| compound | system | theory | remark | result |
|---|---|---|---|---|
| otherwise H-covered Si(110) | band of the symmetric Si-H stretch of SiH3 bonded to Ge (one mode per cell) at the reacting site after the step Si2H6(g) → SiH3* + SiH3* (at two bonded surface atoms (bare Si and bare Ge)), 1.3 nm² cell | r2SCAN+rVV10 | the product may have lower forms | harmonic frequency ω 2197 cm^-1; anharmonic vibrational frequency in the Morse approximation 2121 cm^-1; harmonic frequency with H replaced by D 1566 cm^-1 |
| pristine Ru(0001) slab | band of the Ru-O stretch of O bonded to Mo and Ru (one mode per cell) at the reacting site after the step MoO2Cl* → MoO2* + Cl* (earlier: MoO2Cl2 dissociates at its bond to Cl), 1.0 nm² per periodic cell | r2SCAN+rVV10 | such values missed their lab check in r2SCAN+rVV10; the product may have lower forms | harmonic frequency ω 392 cm^-1 |
| hydroxylated α-Al2O3(0001), with 15.3 bridging OH per nm² | band of the scissor of CH2 bonded to two C (mixed with the antisymmetric deformation of CH3 bonded to C; one mode per cell) at the reacting site after the step O-H* + Si(nPr)Cl3 → O-Si(nPr)Cl2* + HCl, 1.4 nm² cell | rev-vdW-DF2 | such values missed their lab check in r2SCAN+rVV10; the product may have lower forms | harmonic frequency ω 1457 cm^-1 |
| β-Si$_3$N$_4$(0001) functionalized with NH$_2$ at 6.0/nm² and NH at 6.0/nm² | band of the Si-N stretch of NH2 bonded to Si (mixed with the motion of the slab's own bonds; 6 modes per cell) at the reacting site after the step N-H* + MoF6 → N-MoF5* + HF, 1.5 nm² per periodic cell | PBEsol | such values missed their lab check in r2SCAN+rVV10; other bonds also changed, which the equation doesn't show; the product may have lower forms | intensity-weighted centroid of the harmonic frequencies 850 cm^-1 |